Computed values

According to GGA-PBE, ScGa3O6 (space group Cm) (+2.4% biaxial strain in the (001) plane) has a computed smallest direct gap of 2.733 eV.
At the HSE06@PBE level, a two-dimensional (2D) nanosheet of MoTe2 (uniaxial ΔL/L0 = +3% along the in-plane direction orthogonal to a shortest lattice vector) shows an electron affinity of 3.4 eV.
According to LDA, MnB2 (space group No. 191) (+2.25% (0001) biaxial strain) has a magnetic moment of 0.0 μB per atom. Measurements on unstrained MnB2 (AlB2 type, P6/mmm) find a saturation moment per atom of 0.0633 μB.
According to r²SCAN, HfTaNb2N4 (space group No. 187) (P-6m2-type order, 40% pairs of dissimilar atoms) has a density of states within about 0.4 eV of the Fermi level of 0.227 states/eV per atom.
According to GGA-PBE, HfNbGe2Si2 (space group No. 5) has a density of states within about 0.2 eV of the Fermi level of 0.286 states/eV per atom.
At the GGA-PBEsol level, LaNi2Ge2 (space group No. 139) shows a volume of 17 Å³ per atom.
At the GGA-PBE level, InGaAs2 (space group No. 8) shows a formation energy of -0.3 eV per atom.
At the GGA-PBEsol level, Ta3Sn (space group P63/mmc) (on the lattice of V3Sn) shows a mean distance to the nearest neighbour of 2.733 Å and a mean distance from the Ta site to its 12 nearest neighbours of 2.768 Å.
At the GGA-PBE level, TiSi2O6 (space group C222) shows a hole mass (harmonic mean over directions) of 2.132 m_e.
At the PET-OMat-S (machine-learned potential) level, Ge2BiSb3Te8 (space group Cm) (at 1.5 GPa) shows a volume of 30 Å³ per atom.
At the r²SCAN level, W6Mo (space group No. 69) shows a volume of 16 Å³ per atom.
According to r²SCAN, forsterite (Mg2SiO4) (space group Pnma) (+1.5% uniaxial strain along [100], other dimensions held) has a computed smallest direct gap of 5.598 eV. Measurements on unstrained Mg2SiO4 (forsterite, Pnma) find a band gap of 8.7 eV (300 K, normal-incidence specular reflectance).
At the MACE-MPA-0 (machine-learned potential) level, AuCuO (space group Cmme) (remark: doubtful: it relaxed to a cell whose proportions differ from the given one's by over 8%) shows a highest zone-centre vibration of the computed cell of 545.2 cm⁻¹.
According to GGA-PBE, KTiSSe (space group No. 25) has a magnetic moment of 0.2 μB per atom.
According to GGA-PBE, VPtTe4 (space group No. 10) (remark: doubtful: it includes the strain energy of another functional's geometry) has a formation energy of -0.3 eV per atom.
At the vdW-DF-cx level, MoP (space group No. 187) (-3% (10-10) biaxial strain) shows a lowest optical phonon at the zone centre (negative if imaginary) of 435.0 cm⁻¹.
According to rSCAN, Cs2Sn2Cl3Br3 (space group No. 115) (remark: doubtful: it includes the strain energy of another functional's geometry) has a formation energy of -1.5 eV per atom.
At the SevenNet-0 (machine-learned potential) level, PdCd2 (space group No. 140) shows a bulk modulus of 63 GPa.
According to PW91, Cu5Sn3 (space group No. 187) has a density of states within about 0.2 eV of the Fermi level of 0.300 states/eV per atom.
At the SevenNet-l3i5 (machine-learned potential) level, Zn2Sn2C3 (space group R3m) shows a volume of 15 Å³ per atom.
According to r²SCAN, Y3Pd4 (space group R-3) has a volume of 21 Å³ per atom.
At the rigid-ion Morse (force field) level, Ba2ZrTiO6 (space group Pmm2) (+0.5% biaxial strain in the (010) plane) (remark: doubtful) shows an energy relative to the unstrained cell of 0.705 meV/atom and a mean in-plane stress, positive in tension of 1.611 GPa.
According to r²SCAN, Y3ScCu4 (space group Im-3m) (-1.5% biaxial strain in the (001) plane) has a density of states within about 0.2 eV of the Fermi level of 0.587 states/eV per atom, an energy relative to the unstrained cell of 3.141 meV/atom and a mean in-plane stress, positive in tension of -1.732 GPa.
At the optB88-vdW level, HfPtTe4 (space group No. 10) (at 2 GPa) shows a density of states within about 0.2 eV of the Fermi level of 0.391 states/eV per atom.